{"compound": "Ta(CH3O)5 + N2H4 → Ta(NH2NH)(CH3O)4 + CH3OH (gas-phase protonolysis)", "method": "PW6B95-D3(BJ)//ωB97X-D3(BJ)", "remark": "the same calculation in ωB97M-V missed its lab check on activation energies; the saddle lies below the separated products", "activation enthalpy at 298 K (from separated reactants, singlet path) [kJ/mol]": 11.9}
{"compound": "clean Si(100) (p(2×2), buckled dimers)", "system": "one impact of a neutral 25 eV Cl atom, normal incidence, aimed 0.1 Å from the topmost Si atom, impact parameters 0.10 Å to top-layer Si and 1.82 Å to Si lying 1.4 Å below the top, slab temperature 0 K", "method": "r2SCAN+rVV10 on r2SCAN geometries", "remark": "not checked against measurements; the slab is thin for this impact; not converged with the k-mesh; one trajectory, not a mean", "lasting energy change (of the relaxed slab holding the Cl and whatever left it, at rest, over the untouched slab and the free projectile) [eV]": 4.53}
{"compound": "a free-standing (011) film of 8 cation layers cut from polar orthorhombic (Pca21) ZrO2", "system": "polar axis c, at -1.5% biaxial strain, bare", "method": "r2SCAN+rVV10", "remark": "the same calculation in HSE06 missed its lab check; it may have no barrier to the lower form; only metastable; the k-mesh can miss a band edge", "ionisation energy (from the bulk band edge, polarization's positive face) [eV]": 5.64, "ionisation energy (from the bulk band edge, polarization's negative face) [eV]": 7.42}
{"compound": "tetragonal P42/nmc Hf0.5Zr0.5O2 with Ta substituting 12.5% of the cation sites and N substituting 6.25% of the anion sites", "system": "fully relaxed, single Hf14Zr14Ta4O60N4 SQS", "method": "r2SCAN+rVV10", "remark": "the tetragonal cell is distorted, and is tetragonal only on average; the atoms moved further after the cell was relaxed, which leaves some stress", "effective coordination number of O": 3.2, "mean bond length of O [Å]": 2.128, "effective coordination number of N": 3.0, "mean bond length of N [Å]": 2.054}
{"compound": "amorphous multicomponent oxide with In, Ga and Zn cations in a mole ratio of 1:2:1", "system": "O atom (of those within 4 Å) whose 1s level changes most at an O vacancy (charge +2)", "method": "LAK with a full core hole on r2SCAN geometries", "remark": "such values missed their lab check; a learned potential made the glass; some sites aren't minima in HSE06; some sites include a lasting rearrangement of the glass", "shift of the centroid of the O K-edge absorption (relative to the same atom without the defect, mean over 34 sites) [eV]": -0.14, "shift of the centroid of the O K-edge absorption (relative to the same atom without the defect, lowest of 34 sites) [eV]": -0.65, "shift of the centroid of the O K-edge absorption (relative to the same atom without the defect, highest of 34 sites) [eV]": 0.82, "scatter (1σ) of the shift of the centroid of the O K-edge absorption (over 34 sites) [eV]": 0.30, "shift of the centroid of the O K-edge absorption (relative to the same atom without the defect, mean over the 6 sites where it's bonded to 2 Ga and 1 Zn) [eV]": -0.09, "shift of the centroid of the O K-edge absorption (relative to the same atom without the defect, mean over the 3 sites where it's bonded to 2 Ga and 2 Zn) [eV]": -0.40}
{"compound": "bare AlN(10-10) surface", "system": "B atom (in B2H6; bonded to 4 H, and to Al of the surface) of reacted B2H6 (rearranged), surface coverage 1.08 nm⁻²", "method": "r2SCAN ΔSCF on r2SCAN+rVV10 geometries", "remark": "not checked against measurements; other products may be lower", "core-level B 1s binding-energy shift (relative to B bonded to 4 H and B in gaseous B2H6) [eV]": -2.45, "initial-state part of the B 1s shift (relative to B bonded to 4 H and B in gaseous B2H6) [eV]": -0.33, "final-state (screening) part of the B 1s shift (relative to B bonded to 4 H and B in gaseous B2H6) [eV]": -2.12}
{"compound": "α-alumina", "system": "calcium–calcium complex (CaAl–CaAl), energetically preferred configuration in each charge state", "method": "HSE06", "remark": "not checked against measurements", "lowest principal value of the elastic dipole (positive if it expands the crystal) (charge 0) [eV]": 30.8, "middle principal value of the elastic dipole (positive if it expands the crystal) (charge 0) [eV]": 40.7, "highest principal value of the elastic dipole (positive if it expands the crystal) (charge 0) [eV]": 51.6}
{"compound": "Ru(0001), with a quarter layer of O in hcp hollows (2×2)", "system": "C atom (bonded to 2 H and 2 C; one of 2 alike) of intact adsorbed BuOH, coverage 0.99 per nm²", "method": "PBEsol ΔSCF on r2SCAN+rVV10 geometries", "remark": "not checked against measurements; the hole is probably overscreened in this small cell", "core-level C 1s binding-energy shift (relative to C bonded to 2 H and 2 C in gaseous BuOH, a mean over 2 such atoms, after adding the adsorbate-free surface's work function) [eV]": -0.64}
{"compound": "aqueous conversion of [Fe(C6H6O7)(H2O)3] (octahedral, quintet, ligand bound by 1 alcohol OH and 2 carboxyl O, protonated at carboxyl O and coordinated alcohol O) to [Fe(C6H6O7)(H2O)2] (trigonal bipyramidal, quintet, ligand bound by 1 alcohol OH and 2 carboxyl O, protonated at carboxyl O and coordinated alcohol O)", "system": "balanced by liquid water; ligand, in any protonation state: citrate", "method": "ωB97M-V/SMD//B3LYP-D4 with no outer waters", "remark": "not checked against measurements", "standard Gibbs energy change at 25 °C [kJ/mol]": 16.7}
{"compound": "reaction AlH(hfac)* → Al(hfac)* + H* on Cu(111)", "system": "hfac: hexafluoroacetylacetonate", "method": "optB88-vdW//rev-vdW-DF2", "remark": "this method puts whole depositions too far uphill", "reaction energy (each species adsorbed separately) [eV]": 0.01}
{"compound": "WO3 in the amorphous state", "system": "reaction W-O + H2O → W-OH + H-O of one molecule with one W-O bond, at one 1.84 Å W–O bond picked for a low product, with the attacked W bonded to 4 O, and the leaving O to 2 W at 122° to the bond, with the molecule next to it before reaction", "method": "r2SCAN+rVV10", "remark": "a learned potential made the glass; other bonds change too; its cells are open ones, with large voids", "distance from the attacked W to the leaving O [Å]": 2.02, "distance from the attacked W to the molecule's O [Å]": 2.17, "distance from the molecule's O to the transferred H [Å]": 0.97, "distance from the leaving O to the transferred H [Å]": 2.28}
{"compound": "anatase TiO2(101) with a fluorinated surface of 5.2 terminal and 5.2 bridging F per nm²", "system": "etch step *TiF + *O + HF(g) + HF(g) → *TiF-F + *O-H + HF(g), where F is shared with Ti (HF splitting its H-F bond over TiF and O, with a second HF as the proton's relay), at a site with one Ti that starts bonded to O at 1.86, O at 1.93, O at 1.93, O at 1.96, O at 2.00 and F at 1.98 Å, 1.16 nm² cell", "method": "r2SCAN+rVV10", "change in the cell's outward dipole (after the step, with any gaseous product gone, from the surface before the step) [e Å]": 0.07}